| crystal | space group | system | functional | remark | result |
|---|---|---|---|---|---|
| molybdenum phosphide | P-6m2, No. 187 | Rh in an interstitial position | optB86b-vdW on r2SCAN geometries | not checked against measurements | dissolution energy of Rh, referenced to bulk Rh 4.55 eV |
| normal Si-N bond in the near-interface region of Si$_3$N$_4$ on the polar faces of Al$_{0.25}$Ga$_{0.75}$N | - | 1.1 Å into the amorphous Si3N4 from interface 2, the N face, (000-1), of Al0.25Ga0.75N against Si3N4, total charge 0, reaction: Si-N + HF → Si-F + H-N | RPBE + transition-state theory with a kT/h prefactor | one path at one site in one model; the bonds that change differ from those named; may include a change elsewhere in the stack; not checked against measurements | common logarithm of the forward rate coefficient in s⁻¹, with zero-point correction, at 125 °C -28.8; common logarithm of the forward rate coefficient in s⁻¹, with zero-point correction, at 400 °C -11.5; common logarithm of the zero-point-corrected back-reaction rate in s⁻¹ at 125 °C -23.7; common logarithm of the zero-point-corrected back-reaction rate in s⁻¹ at 400 °C -8.5 |
| α-cristobalite SiO$_2$(101) surface with 4.9 single silanol groups per nm² | - | band of the bend of OH bonded to Si (the lower in wavenumber of 2 such; 3 modes per cell) at the reacting site after the step In-O-H* + HfCl4 → In-O-HfCl3* + HCl (earlier: InMe3 binds at O-H and loses Me as CH4, then H2O replaces the grafted group's Me with OH, releasing CH4 (twice)), in-plane cell area of 1.6 nm² | r2SCAN+rVV10 | not checked against measurements; the product may have lower forms | I$_{IR}$ per cell (E ⊥ surface) 110 km/mol |
| CuAl$_2$(001) surface reaction CH$_3$CH(CH$_2$)CH$_3$* → CH$_3$C(CH$_2$)CH$_3$* + H* (θ phase, Al-terminated slab, 8.2 at./nm² of preadsorbed N) | - | in-plane cell area 1.46 nm² | harmonic transition-state theory on RPBE//rev-vdW-DF2 | the surface itself rearranges; the layer rearranges into a higher form than its reference, and a lower one may exist; the layer rearranges into a lower form than its reference; the layer has a lower arrangement that the search missed; the search may have missed a lower arrangement of the layer; may include a further rebuilding of the surface | log10 of the site-normalized backward rate constant in s⁻¹ at unit coverages, 300 °C 5.3 |
| Cu$_2$Al$_3$ | P-3m1, No. 164 | free-standing (10-10) nanofilm (thickness 1.84 nm), 16 atomic layers, Al-terminated on both sides, T = 300 K, transport along [1-210] | PBEsol on rescaled r2SCAN geometries | not checked against measurements | G$_{ball}$/W (ΔE$_F$ = -0.2 eV) 14.0 G₀/nm; G$_{ball}$/W (ΔE$_F$ = -0.1 eV) 13.7 G₀/nm; G$_{ball}$/W (ΔE$_F$ = +0.1 eV) 14.7 G₀/nm; G$_{ball}$/W (ΔE$_F$ = +0.2 eV) 14.3 G₀/nm |
| Rh(acac)(cod) adsorbed on Rh(211) precovered with 11.2 B per nm² | - | 1.78 nm² cell, acac: acetylacetonate, cod: 1,5-cyclooctadiene | rev-vdW-DF2 | the surface itself rearranges | q$_{ads}$ (Bader) -0.66 e; ΔΦ$_{ads}$ -1.08 eV; highest harmonic wavenumber of the adsorbate 3033 cm^-1 |
| H_i in the interfacial region of SiO$_2$ on Si(001) | - | d = 0.6 Å from interface 1 into a-SiO$_2$, bonding: 2 Si (q = +1), 1 Si (q = -1) | HISS | one site in one model; its rebonding leaves an atom further out short of a bond; its depth differs with its charge; the same calculation in HSE06 missed its lab check | effective correlation energy U for defect charge q = 0 -0.03 eV |
| Mg$_3$CdTe$_4$ | P-43m, No. 215 | N in an interstitial position, ordered alloy, under the most favorable growth conditions for the defect, Δμ_N = -1.03 eV relative to the elemental phase | r2SCAN+rVV10 with HSE06 band edges | a lower state may be missing; not checked against measurements | ΔH$_f$ (E$_F$ = E$_{VBM}$ + E$_g$/2) 3.75 eV |
| gas-phase ligand exchange Rh(EtCp)(CO)2 + AlCl3 → RhCl(CO)2 + Al(EtCp)Cl2 | - | - | ωB97X-D3(BJ) | - | molar reaction entropy Δ$_r$S at T = 298 K and p = 1 bar 19.6 J/(mol K); reaction zero-point energy change ΔE$_{ZPE}$ -0.1 kJ mol⁻¹ |
| SiH3(NMe2) adsorbed on fluorinated hexagonal La2O3(0001), with 15.0 F per nm² | - | coverage 0.83 per nm², intact | ωB97M-V//r2SCAN+rVV10 | not checked against measurements; one of several forms of this termination; the surface is metastable, as it has a lower form | adsorption energy E$_{ads}$ (negative = exothermic) -1.05 eV |
| F diffusion along the (10-11)[1-210] symmetric tilt grain boundary in hcp Ru | - | - | r²SCAN | this method missed its lab check | [1-210] diffusion activation energy, migration plus any defect formation 1.23 eV; [10-1-2] diffusion activation energy, migration plus any defect formation 2.49 eV; change in diffusion activation energy from bulk to boundary (direction of lowest activation energy) -0.71 eV; difference between grain-boundary and bulk activation energies plus segregation energy (lowest-barrier direction) -1.44 eV |
| Si-O bond of SiF$_2$-O in the SiF$_2$O(SiH$_2$O)$_3$ ring broken by aqueous H$_3$PO$_4$, as a cluster model of SiO$_2$ | - | explicit solvation by 3 further H2O, 1 mol dm⁻³ etchant, by an associative mechanism | PBE0-D3(BJ)/SMD//B3LYP-D4 | this method missed its lab check; a structure keeps a stray imaginary mode | TS2 free energy referenced to the free reactants (H-transfer step, T = 25 °C) 53.5 kJ mol⁻¹ |
| titanium disilicide | Fddd, No. 70 | free-standing (111) nanofilm (thickness 1.24 nm), shortest axis a, longest axis c, slab of 20 atomic planes terminated by Si on both sides, cut 0.28 Å above the next Si plane, top face carrying an ordered N layer at 4.4 atoms nm⁻² | r²SCAN | - | Fermi-level DOS normalized per conductor atom 0.408 states/(eV atom) |
| amorphous Ga-Zn oxide (Ga:Zn = 1:2) | - | O atom (bonded to 4 Zn; 2.62 Å from the defect) at an O vacancy (charge +2; the missing O was bonded to 1 Ga and 3 Zn; nearest metals Ga at 2.1 Å, Zn at 2.3 Å, Zn at 2.4 Å, Zn at 2.5 Å and Zn at 3.2 Å) | r²SCAN | not checked against measurements; a learned potential made the glass; without the cell's charged background, about 0.2 eV higher per unit of positive charge; with the core hole its sign may differ | initial-state O 1s core-level shift (CLS) from the mean O binding energy in the defect-free film 0.15 eV; initial-state O 1s core-level binding energy shift relative to the same atom in the defect-free structure 0.85 eV |
| amorphous mixed oxide of indium, gallium and zinc in the atomic proportions 1:3:6 | - | Zn atom (neighbours O at 1.86, 1.95, 1.96 and 2.25 Å; nearest metal Ga at 2.75 Å), defect-free, melt-quenched sample 8 | r2SCAN ΔSCF | not checked against measurements; a learned potential made the glass | Zn 2p BE shift vs. mean Zn BE of the defect-free film -0.23 eV |
| SiH$_2$Cl$_2$ adsorbed on fluorinated α-Al$_2$O$_3$(1-102) with 8.2 terminal F and 8.2 bridging F per nm² | - | non-dissociative adsorption, θ = 0.82 nm⁻² | RPBE-D3//r2SCAN+rVV10 | not checked against measurements; the surface is metastable, as it has a lower form | adsorption energy E$_{ads}$ (negative = exothermic) -0.26 eV |
| initially clean W(110) after adsorption of 4.7 N atoms per nm² | - | surface area of 0.85 nm² per cell | r2SCAN+rVV10 | - | average Bader charge on added N atoms coordinated to 3 W -1.36 e; mean N-W bond length for added nitrogen bonded to 3 W 2.013 Å |
| CuAu-I ordered InGaAs2 | P-4m2 | Ti on Ga's site, net spin 0 μB at charge +1 and 1 μB at charge 0 | HSE06 | - | trap level E$_t$ − E$_v$ (+/0) 0.19 eV; trap depth E$_c$ − E$_t$ (+/0) 0.44 eV |
| Si$_3$N$_4$/Si(111) interface | - | N atom (bonded to 3 Si at 1.69 to 1.77 Å; 3.5 Å from the defect's centre; 0.7 Å into the amorphous Si3N4 from the interface) at an N vacancy (charge +1; 1.2 Å into the amorphous Si3N4 from the interface) in a stack | r2SCAN ΔSCF on HSE06 geometries | atoms' shifts narrowly missed their lab check; one small model of the interface; atoms move off their sites | ΔE$_B$(N 1s) referenced to the average line position inside the a-Si$_3$N$_4$ layer without the defect 0.24 eV |
| non-crystalline TiSi$_2$O$_6$ | - | one Ar atom, at one cell's bottleneck, in a ring of 1 Ti, 7 Si and 8 O atoms, centred 1.75 Å from the nearest atom of the undisturbed glass, closest contact Ar to O 2.66 Å | transition-state theory on r2SCAN+rVV10 | not checked against measurements; a learned potential made the glass; uncertain by an order of magnitude or more; a real film may be far more permeable | log10 of that cell's dilute-gas permeability in mol/(m s Pa) at 25 °C -34.9; log10 of that cell's dilute-gas permeability in mol/(m s Pa) at 200 °C -27.2; log10 of that cell's dilute-gas permeability in mol/(m s Pa) at 400 °C -23.4; log10 of that cell's dilute-gas permeability in mol/(m s Pa) at 900 °C -19.4 |
| HZO | Pc, No. 7 | F-F pair ($\mathrm{F_{O}}$–$\mathrm{F_{O}}$), polar orthorhombic phase, Hf and Zr in alternate (001) planes, charge +1, spin 1/2, on the O site with 1 Hf and 2 Zr at a mean 2.11 Å and the O site with 2 Hf and 1 Zr at a mean 2.11 Å, about C1 symmetry, nucleus: Zr with 7 O at 2.03 to 2.30 Å, 3.47 Å from the atom with the most spin | PBEsol on HSE06 geometries | hardly checked against measurements for such a metal; this charge is never the stable one; the orbital term is left out, and may be large; the isotropic part lacks core polarization | axial hyperfine parameter b of ⁹¹Zr (defined by A∥ = a + 2b) 0.65 MHz |
| unsupported (0001) slab of corundum-type α-Al$_2$O$_3$ (space group R-3c) containing 7 cation layers | - | 2×2 surface cell of 78 Å² with 1 La on Al sites in the outermost cation layer, unterminated, Miller indices referred to a 4.8 × 4.8 × 13.0 Å cell | r2SCAN+rVV10 | this method missed its lab check | segregation energy E$_{seg}$ relative to the centre of the film (negative if favourable) -4.804 eV per La |
| diamond cubic silicon | - | Bi-Si pair ($\mathrm{Bi_{Si}}$–$\mathrm{Si_{i}}$), most stable configuration of each charge state | DD-r2SCAN | - | trap level E$_t$ − E$_v$ (0/-) 0.85 eV; shift per unit pressure of the (0/-1) defect level measured from the valence band edge, E$_T$ − E$_V$ -13 meV/GPa; rate of change with pressure of E$_C$ − E$_T$ for the (0/-1) level -4 meV/GPa |
| orthorhombic antipolar HfO$_2$ (space group No. 61, Pbca) containing indium on 6.25% of its cation sites and charge-balancing oxygen vacancies on 1.56% of its O sites | - | 0% biaxial strain relative to the polar phase's (111) plane, lowest-energy orientation for this phase, one Hf$_{30}$In$_2$O$_{63}$ SQS cell | r²SCAN | not checked against measurements | minimum pseudocubic lattice parameter 5.028 Å; intermediate pseudocubic lattice parameter 5.062 Å; longest pseudocubic axis 5.240 Å |
| diamond (carbon) | - | Si–vacancy pair ($\mathrm{Si_{C}}$–$\mathrm{Va_{C}}$), charge +1, spin 1/2, about C2h symmetry, nucleus: C with 4 C at 1.54 to 1.56 Å, 1.54 Å from the atom with the most spin, mean of 2 alike | r2SCAN on HSE06 geometries | in a test radical the isotropic part was over 25% off the all-electron value | ¹³C isotropic hyperfine parameter a$_{iso}$ -6.54 MHz; ¹³C anisotropic hyperfine parameter b (A∥ = a + 2b) 0.89 MHz |
| homogeneous gas reaction in which InF$_3$ and BBr$_3$ swap ligands to yield InBrF$_2$ and BBr$_2$F | - | - | collision theory for hard spheres 5 Å across | not checked against measurements; no saddle was found, and the real rate may be far lower | log10 rate constant (upper bound, cm3 molecule-1 s-1, 100 °C, high-P limit) -9.7; log10 rate constant (upper bound, cm3 molecule-1 s-1, 200 °C, high-P limit) -9.6; log10 rate constant (upper bound, cm3 molecule-1 s-1, 300 °C, high-P limit) -9.6; log10 rate constant (upper bound, cm3 molecule-1 s-1, 400 °C, high-P limit) -9.5 |
| wurtzite gallium(III) nitride | P6$_3$mc, No. 186 | Sn-vacancy pair ($\mathrm{Sn_{Ga}}$–$\mathrm{Va_{Ga}}$), charge +1, spin 3/2, about Cs symmetry, nucleus: Ga with 4 N at 1.93 to 1.95 Å, 1.93 Å from the atom with the most spin, mean of 2 alike, the lower in isotropic coupling's size of 2 such | PBEsol on HSE06 geometries | the ground state is unsure; the isotropic part lacks core polarization | Fermi contact term for ⁶⁹Ga -30.6 MHz; Ga-69 dipolar hyperfine constant A$_{dip}$ (A∥ = A$_{iso}$ + 2A_dip) 0.58 MHz |
| amorphous mixed oxide of indium, gallium and zinc in the atomic proportions 1:3:2 | - | Ga atom (bonded to 4 O at 1.82 to 1.86 Å) (the 2nd highest in coupling of 3 such), defect-free, melt-quenched sample 8 | r²SCAN | such values missed their lab check; a learned potential made the glass; the sign means little, as η is near 1 | C_Q (e²qQ/h) of ⁷¹Ga 13.4 MHz; electric field gradient asymmetry parameter 0.90 |
| shorted capacitor of wurtzite Al0.67Sc0.33N (0001) on Pt(111) and under Nb-ended NbN(111) | - | 8 cation planes thick, ordered alloy with zigzag chains of the rarer cation, fcc Pt and rock-salt NbN strained to fit the film, abrupt single-domain model | TASK on r2SCAN+rVV10 geometries | not checked against measurements; the top electrode is strained by up to 5.0%; a band edge is near the Fermi level in r2SCAN+rVV10, so carriers may spill into the film; such voltages were far off in lab checks, mostly with the wrong sign | built-in potential difference at zero D field (electron SBH, top minus bottom) -1.40 V |
| dissociation of adsorbed AlF$_3$ into adsorbed AlF$_2$ and F on the C-covered, Al-terminated Al$_3$Ta(110) surface (8.6 C nm⁻²) | - | in-plane cell area 1.4 nm² | RPBE//rev-vdW-DF2 | the layer has a lower arrangement that the search missed; the surface itself rearranges; counts from the reactant's rearranged layer; the top may be too high, as its layer is in a higher form than the reactant's; may include a further rebuilding of the surface; any barrier to entering the layer is left out | TS energy vs. gas-phase reactant -1.65 eV |
| ferroelectric LiNbO3 | R3c | B on Nb's site | r2SCAN with HSE06 band edges | the carriers may be the host's own; a charge may not be stable; the host's gap is unsure; the carriers probably lie mostly on the host's atoms | trap level E$_t$ − E$_v$ (4+/3+) 0.60 eV; trap depth E$_c$ − E$_t$ (4+/3+) 4.43 eV |
| adsorbate-free NiAl(110) | - | ordered monolayer of the phosphonic acid C6H2F5O3P (R-PO(OH)2 → RPO3H* + ½ H2, R = pentafluorophenyl), Γ = 2.89 molecules nm⁻², 1/cell | rev-vdW-DF2 | not checked against measurements | grafting energy per molecule from the vapour onto the ungrafted surface (favourable when negative) -2.51 eV; SAM formation energy per area vs the unfunctionalized surface and gas-phase precursor (favorable when negative) -7.3 eV/nm²; work function of the bare surface 4.91 eV |